Fe2O2(TeO3) [P2_1/c, monoclinic] by r2SCAN+U => volume 12.6 Å³/atom